{"formula": "Ti₉SnO₂₀ (titanium tin oxide)", "sg": "#12", "xc": "hybrid DFT (HSE06)", "net magnetic moment μ [Bohr magnetons per atom]": 0.0}
{"formula": "BaCu₂GeTe₄", "sg": "#40", "xc": "r2SCAN+rVV10", "net magnetic moment μ [Bohr magnetons per atom]": 0.0}
{"formula": "Ta2Ru3Sn2", "sg": "R3m", "xc": "DFT (r2SCAN)", "net magnetic moment μ [Bohr magnetons per atom]": 0.0}
{"formula": "Ca₂FeRuSi₂ (calcium iron ruthenium silicide)", "sg": "#115", "xc": "r2SCAN+rVV10", "net magnetic moment μ [Bohr magnetons per atom]": 0.0}
{"formula": "CoAl₆ intermetallic", "sg": "#15", "xc": "DFT (r2SCAN)", "net magnetic moment μ [Bohr magnetons per atom]": 0.0}
{"formula": "W₂Mo₅ intermetallic", "sg": "#166", "xc": "DFT (r2SCAN)", "net magnetic moment μ [Bohr magnetons per atom]": 0.0}
{"formula": "TiBiH (titanium bismuth hydride)", "sg": "#129", "xc": "r2SCAN+D4", "remark": "the magnetic order is undecided", "net magnetic moment μ [Bohr magnetons per atom]": 0.0}
{"formula": "MoNiSi (molybdenum nickel silicide)", "sg": "#62", "xc": "DFT (r2SCAN)", "net magnetic moment μ [Bohr magnetons per atom]": 0.0}
{"formula": "U₂NiC₃ (uranium nickel carbide)", "sg": "#62", "xc": "DFT (r2SCAN)", "net magnetic moment μ [Bohr magnetons per atom]": 0.0}
{"formula": "TmNbSi (thulium niobium silicide)", "sg": "#129", "xc": "DFT (r2SCAN)", "remark": "4f moments left out", "net magnetic moment μ [Bohr magnetons per atom]": 0.2}
{"formula": "Y₂SiTe", "sg": "#166", "xc": "hybrid DFT (HSE06)", "net magnetic moment μ [Bohr magnetons per atom]": 0.0}
{"formula": "Fe₃Co₄ intermetallic", "sg": "#139", "xc": "DFT (r2SCAN)", "net magnetic moment μ [Bohr magnetons per atom]": 2.3}